DFT results

Crystal; Case; Method; Remark; Result
MoS₂ monolayer on a polar CuGaP₂Se₆ monolayer; 2×2 on 1×1 supercell, polar layer strained to match, polarization pointing away from MoS₂, which sits on the Cu-free side; r2SCAN+rVV10; not checked against measurements; "interlayer binding energy 16.28 meV/Å²; interlayer spacing between the facing atomic planes 3.410 Å; electrostatic potential step (vacuum above minus below) -0.427 V; electron transfer from the polar layer to MoS2 2.27 ×10¹² cm⁻²"
an antiparallel bilayer of PtS2 sliding from AbC AcB to AbC BaC stacking; at -4% biaxial strain, sites lettered from the bottom, anions in capitals; rev-vdW-DF2; "not checked against measurements; sensitive to the choice of valence shells"; "interlayer binding energy 19.79 meV/Å²; sliding barrier 18.87 meV per unit cell; sliding barrier per area 1.880 meV/Å²; peak interlayer shear stress 488 MPa"
a stack of MoS2, MoS2 and WS2 (bottom to top) in AbA BaB CbC stacking; sites lettered from the bottom, anions in capitals, strained to a common lattice; DFT-LDA; "not checked against measurements; the LDA lacks long-range dispersion"; interlayer binding energy (per interface) 12.76 meV/Å²
bilayer of α-In2Se3-type Ga2S3 (fourfold side down) on α-In2Se3-type Ga2S3 (fourfold side up) sliding from AcBbA BcCaB to AcBbA CaAbC stacking; sites labeled bottom to top, uppercase for anions and lowercase for cations; DFT-LDA; "not checked against measurements; the LDA lacks long-range dispersion"; interlayer binding energy 8.49 meV/Å²
PtSe₂ monolayer on a polar CuInP₂Se₆ monolayer; √3×√3 supercell stacked on 1×1 with a 30° rotation, lattice mismatch taken up by the polar layer, whose dipole points away from the PtSe₂ on its side without Cu; rev-vdW-DF2; not checked against measurements; "interlayer binding energy 19.61 meV/Å²; interlayer spacing between the facing atomic planes 2.960 Å; electrostatic potential step (vacuum above minus below) -0.497 V"
WS₂ monolayer on a polar CuBiP₂S₆ monolayer; 2×2 top layer, 1×1 polar bottom layer strained to fit, its intrinsic dipole pointing to WS₂ above its Cu side; r2SCAN+rVV10; not checked against measurements; "interlayer binding energy 17.21 meV/Å²; interlayer spacing between the facing atomic planes 3.280 Å; electrostatic potential step (vacuum above minus below) 0.250 V; electron transfer from the polar layer to WS2 1.28 ×10¹² cm⁻²"
van der Waals stack of 3 WS₂ monolayers arranged as AbA/BcB/CbC; sites labeled bottom to top, uppercase for anions and lowercase for cations; r2SCAN+rVV10; not checked against measurements; "interlayer binding energy (per interface) 22.23 meV/Å²; electrostatic potential step (vacuum above minus below) -54.2 mV; out-of-plane 2D polarization (positive upward) -0.480 pC/m"
a parallel bilayer of BN sliding from Ab Bc to Ab Ca stacking; sites lettered from the bottom, anions in capitals; DFT-LDA; "not checked against measurements; the LDA lacks long-range dispersion"; interlayer binding energy 10.35 meV/Å²